Calculated properties

When substitutional silicon on the lead site in rock salt lead sulfide (chemical potentials referenced to the elemental phases) is calculated with r2SCAN+rVV10 with HSE06 band edges (remark: not checked against measurements), the defect formation energy with EF halfway between the VBM and CBM is 0.89 eV and the most stable charge state with the Fermi level at midgap is 2 e.
When silver at an interstitial site in rutile magnesium fluoride (chemical potentials referenced to the elemental phases) is calculated with r2SCAN with HSE06 band edges (remark: a lower state may be missing; the guest may have taken a host atom's site; not checked against measurements), the defect formation energy with EF halfway between the VBM and CBM is 4.05 eV and the most stable charge state with the Fermi level at midgap is 1 e.
When Re on Al's site in Al4Sb3As in P-43m (an ordered alloy, with the pure elements as reservoirs) is calculated with rev-vdW-DF2 with HSE06 band edges (remark: not checked against measurements), the defect formation energy with EF halfway between the VBM and CBM is 3.92 eV and the most stable charge state with the Fermi level at midgap is 0.00 e.
When Bi on Sb's site in stibnite Sb2S3 in Pnma (on the 4c site with 6 S neighbours at a mean 2.84 Å, with the pure elements as reservoirs) is calculated with rev-vdW-DF2 with HSE06 band edges (remark: a lower state may be missing; not checked against measurements), the defect formation energy with EF halfway between the VBM and CBM is -0.27 eV and the most stable charge state with the Fermi level at midgap is 0.00 e.
When magnesium at an interstitial site in zircon (ZrSiO4) (chemical potentials referenced to the elemental phases) is calculated with rev-vdW-DF2 with HSE06 band edges (remark: a lower state may be missing; not checked against measurements), the defect formation energy with EF halfway between the VBM and CBM is -0.25 eV and the most stable charge state with the Fermi level at midgap is 2 e.
We ran r2SCAN with HSE06 band edges on substitutional manganese on the aluminum site in Al7 Ga1 N8 in Cm (ordered alloy, 4-fold N-coordinated 4b site, mean host bond length 1.89 Å, pure-element chemical potentials) (remark: not checked against measurements) and found that its defect formation energy with EF halfway between the VBM and CBM is 3.21 eV and its most stable charge state with the Fermi level at midgap is 0.00 e.
When Sr on Al's site in GaAlSb2 in P-4m2 (an ordered alloy, with the pure elements as reservoirs) is calculated with rev-vdW-DF2 with HSE06 band edges (remark: not converged with the cell's size; not checked against measurements), the defect formation energy with EF halfway between the VBM and CBM is 0.68 eV and the most stable charge state with the Fermi level at midgap is -1 e.
We ran r2SCAN+rVV10 with HSE06 band edges on platinum at an interstitial site in Bi1 Sb1 Te3 in P2/m (atomically ordered alloy, each species in equilibrium with its pure elemental phase) (remark: an unsure finite-size correction; a lower state may be missing; not checked against measurements) and found that its defect formation energy with EF halfway between the VBM and CBM is 0.57 eV and its most stable charge state with the Fermi level at midgap is 0.00 e.
When silver at an interstitial site in Al1 As4 In3 in P-43m (atomically ordered alloy, each species in equilibrium with its pure elemental phase) is calculated with rev-vdW-DF2 with HSE06 band edges (remark: a lower state may be missing; not checked against measurements), the defect formation energy with EF halfway between the VBM and CBM is 1.16 eV and the most stable charge state with the Fermi level at midgap is 1 e.
When Cd on Zn's site in zinc-blende ZnS in F-43m (with the pure elements as reservoirs) is calculated with rev-vdW-DF2 with HSE06 band edges (remark: not checked against measurements), the defect formation energy with EF halfway between the VBM and CBM is 0.59 eV and the most stable charge state with the Fermi level at midgap is 0.00 e.
When interstitial Cr in Al2SbAs in P-4m2 (an ordered alloy, with the pure elements as reservoirs) is calculated with rev-vdW-DF2 with HSE06 band edges (remark: a lower state may be missing; not checked against measurements), the defect formation energy with EF halfway between the VBM and CBM is 1.96 eV and the most stable charge state with the Fermi level at midgap is 1 e.
When substitutional beryllium on the gallium site in Al1 Ga3 P4 in P-43m (atomically ordered alloy, each species in equilibrium with its pure elemental phase) is calculated with r2SCAN with HSE06 band edges (remark: not checked against measurements), the defect formation energy with EF halfway between the VBM and CBM is 0.32 eV and the most stable charge state with the Fermi level at midgap is -1 e.
We ran rev-vdW-DF2 with HSE06 band edges on substitutional germanium on the arsenic site in Al8 As7 Sb1 in F-43m (ordered alloy, site 24g, 4 × Al at ⟨d⟩ = 2.47 Å, μi = μi(elemental) for every species) (remark: not checked against measurements) and found that its defect formation energy with EF halfway between the VBM and CBM is 1.56 eV and its most stable charge state with the Fermi level at midgap is -1 e.
When silver at an interstitial site in Al7 N8 Sc1 in Cm (atomically ordered alloy, each species in equilibrium with its pure elemental phase) is calculated with rev-vdW-DF2 with HSE06 band edges (remark: a lower state may be missing; not checked against measurements), the defect formation energy with EF halfway between the VBM and CBM is 5.91 eV and the most stable charge state with the Fermi level at midgap is 1 e.
When substitutional iridium on the aluminum site in YAG (YAG) in Ia-3d (at the 16a Wyckoff position, CN = 6 (O), d_avg = 1.92 Å, Δμi = 0 for all exchanged species, referenced to the pure elements) is calculated with r2SCAN with HSE06 band edges (remark: not checked against measurements), the defect formation energy with EF halfway between the VBM and CBM is 7.35 eV and the most stable charge state with the Fermi level at midgap is 0.00 e.
We ran r2SCAN with HSE06 band edges on substitutional rhenium on the zinc site in S3 Se1 Zn4 in P-43m (atomically ordered alloy, each species in equilibrium with its pure elemental phase) (remark: not checked against measurements) and found that its defect formation energy with EF halfway between the VBM and CBM is 4.22 eV and its most stable charge state with the Fermi level at midgap is 1 e.
When substitutional manganese on the boron site in cubic boron arsenide (chemical potentials referenced to the elemental phases) is calculated with rev-vdW-DF2 with HSE06 band edges (remark: not checked against measurements), the defect formation energy with EF halfway between the VBM and CBM is 2.77 eV and the most stable charge state with the Fermi level at midgap is 0.00 e.
We ran r2SCAN+rVV10 with HSE06 band edges on substitutional phosphorus on the germanium site in Ge4 S3 Se1 in P-1 (ordered alloy, site 2i, nearest neighbors S ×2 and Se ×1, mean distance 2.47 Å, μ set to pure-element values) (remark: not checked against measurements) and found that its defect formation energy with EF halfway between the VBM and CBM is 1.09 eV and its most stable charge state with the Fermi level at midgap is 1 e.
When oxygen at an interstitial site in Al7 In1 N8 in Cm (atomically ordered alloy, each species in equilibrium with its pure elemental phase) is calculated with hybrid DFT (HSE06) (remark: a lower state may be missing; not checked against measurements), the defect formation energy with EF halfway between the VBM and CBM is 0.55 eV and the formation energy (charge 0, Fermi level at VBM) is 0.55 eV.
When Au on Ge's site in α-quartz GeO2 in P3121 (with the pure elements as reservoirs) is calculated with hybrid DFT (HSE06) (remark: not checked against measurements), the defect formation energy with EF halfway between the VBM and CBM is 8.61 eV, the most stable charge state with the Fermi level at midgap is -1 e, the formation energy (charge +1, Fermi level at VBM) is 7.21 eV, the formation energy (charge 0, Fermi level at VBM) is 9.05 eV, the formation energy (charge -1, Fermi level at VBM) is 11.40 eV and the formation energy (charge -2, Fermi level at VBM) is 16.52 eV.
We ran rev-vdW-DF2 with HSE06 band edges on Pt on Zn's site in MgZn3Se4 in P-43m (an ordered alloy, with the pure elements as reservoirs) (remark: not checked against measurements) and found that its defect formation energy with EF halfway between the VBM and CBM is 3.00 eV and its most stable charge state with the Fermi level at midgap is 0.00 e.
When substitutional cadmium on the titanium site in cubic perovskite strontium titanate (chemical potentials referenced to the elemental phases) is calculated with rev-vdW-DF2 with HSE06 band edges (remark: not checked against measurements), the defect formation energy with EF halfway between the VBM and CBM is 8.56 eV and the most stable charge state with the Fermi level at midgap is -2 e.
When substitutional molybdenum on the titanium site in rhombohedral barium titanate (chemical potentials referenced to the elemental phases) is calculated with rev-vdW-DF2 with HSE06 band edges (remark: not checked against measurements), the defect formation energy with EF halfway between the VBM and CBM is 2.24 eV and the most stable charge state with the Fermi level at midgap is 2 e.
When Ga on Mg's site in MgZn7Se8 in F-43m (an ordered alloy, with the pure elements as reservoirs) is calculated with r2SCAN with HSE06 band edges (remark: not checked against measurements), the defect formation energy with EF halfway between the VBM and CBM is 1.37 eV and the most stable charge state with the Fermi level at midgap is 1 e.
When substitutional scandium on the cadmium site in zinc blende cadmium sulfide (chemical potentials referenced to the elemental phases) is calculated with rev-vdW-DF2 with HSE06 band edges (remark: not checked against measurements), the defect formation energy with EF halfway between the VBM and CBM is -3.01 eV and the most stable charge state with the Fermi level at midgap is 1 e.
When substitutional bismuth on the antimony site in rhombohedral antimony telluride in R-3m (chemical potentials referenced to the elemental phases) is calculated with hybrid DFT (HSE06) (remark: an unsure finite-size correction; not checked against measurements), the defect formation energy with EF halfway between the VBM and CBM is -0.31 eV, the most stable charge state with the Fermi level at midgap is 0.00 e and the formation energy (charge 0, Fermi level at VBM) is -0.31 eV.
We ran hybrid DFT (HSE06) on potassium at an interstitial site in cadmium telluride (chemical potentials referenced to the elemental phases) (remark: a lower state may be missing; not checked against measurements) and found that its defect formation energy with EF halfway between the VBM and CBM is -0.31 eV, its most stable charge state with the Fermi level at midgap is 1 e and its formation energy (charge +1, Fermi level at VBM) is -1.10 eV.
When Mn on Sc's site in cubic Sc2O3 in Ia-3 (on the 8a site with 6 O neighbours at a mean 2.12 Å, with the pure elements as reservoirs) is calculated with rev-vdW-DF2 with HSE06 band edges (remark: not checked against measurements), the defect formation energy with EF halfway between the VBM and CBM is 5.15 eV and the most stable charge state with the Fermi level at midgap is 0.00 e.
When substitutional iron on the beryllium site in wurtzite beryllium oxide (chemical potentials referenced to the elemental phases) is calculated with hybrid DFT (HSE06) (remark: a hybrid suits this metal reservoir poorly; not checked against measurements), the defect formation energy with EF halfway between the VBM and CBM is 4.21 eV, the most stable charge state with the Fermi level at midgap is 0.00 e, the formation energy (charge +2, Fermi level at VBM) is 0.77 eV, the formation energy (charge +1, Fermi level at VBM) is 0.82 eV, the formation energy (charge 0, Fermi level at VBM) is 4.21 eV and the formation energy (charge -1, Fermi level at VBM) is 10.92 eV.
When substitutional rhodium on the dysprosium site in cubic dysprosium oxide (at the 8a Wyckoff position, CN = 6 (O), d_avg = 2.28 Å, Δμi = 0 for all exchanged species, referenced to the pure elements) is calculated with r2SCAN with HSE06 band edges (remark: the guest's 4f shell is frozen; not checked against measurements), the defect formation energy with EF halfway between the VBM and CBM is 8.21 eV and the most stable charge state with the Fermi level at midgap is 0.00 e.
We ran rev-vdW-DF2 with HSE06 band edges on titanium at an interstitial site in Al1 In1 P2 in P-4m2 (chemical potentials referenced to the elemental phases) (remark: a lower state may be missing; not checked against measurements) and found that its defect formation energy with EF halfway between the VBM and CBM is 1.80 eV and its most stable charge state with the Fermi level at midgap is 1 e.
We ran rev-vdW-DF2 with HSE06 band edges on substitutional phosphorus on the magnesium site in normal spinel magnesium aluminate (chemical potentials referenced to the elemental phases) (remark: an unsure finite-size correction; not checked against measurements) and found that its defect formation energy with EF halfway between the VBM and CBM is 4.68 eV and its most stable charge state with the Fermi level at midgap is 3 e.